Mo2HfN3(10-10) [P6_322, no. 182] (slab thickness = 4.3 Å) was studied in rMS-RPBEl, where its density of states within about 0.2 eV of the Fermi level equals 0.598 states/eV per atom.
Within HSE06, Sn3HgSbAs(001) [P2_1/m, no. 11] (slab thickness = 8.9 Å) is found to have a density of states within about 0.2 eV of the Fermi level of 0.416 states/eV per atom.
Within r2SCAN, Al6MnSi2(10-10) [P-62m, no. 189] (slab thickness = 17.7 Å) is found to have a density of states within about 0.2 eV of the Fermi level of 0.299 states/eV per atom.
AgLa2Si3(11-20) [P-6m2, no. 187] (slab thickness = 8.4 Å) was studied in LDA (remark: doubtful), where its density of states within about 0.2 eV of the Fermi level equals 0.642 states/eV per atom.
Within PBEsol, Ga4PtIr3(110) [P4/mmm, no. 123] (slab thickness = 6.2 Å) is found to have a density of states within about 0.2 eV of the Fermi level of 0.651 states/eV per atom.
Within PBEsol, Mo3Hf2Ge4(010) [P2_1/c, no. 14] (slab thickness = 10.2 Å) is found to have a density of states within about 0.2 eV of the Fermi level of 0.589 states/eV per atom.
Within PBEsol, Sr2PtSn6 [P-3m1] is found to have a density of states within about 0.2 eV of the Fermi level of 0.465 states/eV per atom.
Within r2SCAN, Zr2N [I4_1/amd, no. 141] is found to have a density of states within about 0.2 eV of the Fermi level of 0.401 states/eV per atom.
Ni2RhBa2 [R-3m, no. 166] was studied in v2-sregTM, where its density of states within about 0.2 eV of the Fermi level equals 0.782 states/eV per atom.
Within optB88-vdW, the (010) surface of Hf2ZrRhAu2Al3 [Amm2] (5.8 Å film) is found to have a density of states within about 0.2 eV of the Fermi level of 0.795 states/eV per atom.
Within HSE06, the (100) surface of Hf4TiN5 [I4/m] (3.5 Å film) is found to have a density of states within about 0.2 eV of the Fermi level of 0.355 states/eV per atom.
Sb4Se3Te3(010) [Immm, no. 71] (slab thickness = 6.0 Å) was studied in LDA (remark: doubtful), where its density of states within about 0.2 eV of the Fermi level equals 0.745 states/eV per atom.